Calculated properties

## MgMnTi2O6 [R3]
r2SCAN+U, at 300 K with vibrations results
atomic volume at 300 K with phonon contributions (r2SCAN+U): 10.70 Å3/atom

## CaMn4O5 [No. 82]
r2SCAN+U, at 300 K with vibrations results
atomic volume at 300 K with phonon contributions (r2SCAN+U): 14.03 Å3/atom